Formula & System & Theory & Remark & C_Q(⁷¹Ga) [MHz] \\
\hline
amorphous InGaZnO4 & Ga atom (bonded to 4 O; 3.55 Å from the defect) at interstitial H (charge -1; as H on metal; nearest metals Zn at 1.7 Å, In at 1.9 Å, Zn at 2.4 Å, In at 3.1 Å and Ga at 3.5 Å) & HSE06 on r2SCAN geometries & such values missed their lab check; a learned potential made the glass; usually not the lowest form at this charge & -13.8 \\